TiO2 in Fd-3m, at 1.5 GPa; MS2; electron effective mass m* 0.97 m_0; vs lab value: TiO2 (anatase, I41/amd) at ambient pressure: electron mass = 1 m_e (single crystal)
YSc4InN6 in Cm, -1.5% uniaxial strain along [010]; DFT (PBEsol); electron effective mass m* 0.26 m_0
GaLiO2 in I4_1/amd; DFT (LDA); electron effective mass m* 0.35 m_0
ordered GaTe0.25Se0.75 in P3m1; PBE+D3(BJ); electron effective mass m* 0.09 m_0
Al2B3GaN6 in P-6m2; rVV10; electron effective mass m* 0.81 m_0
AlInO3 in R3c; DFT (PBEsol); electron effective mass m* 0.28 m_0
CdZnTe2 in P3m1, -0.8% uniaxial strain along [1-100]; DFT (PBE); electron effective mass m* 0.08 m_0
GeSr3Te in P3m1; DFT (PBEsol); electron effective mass m* 0.23 m_0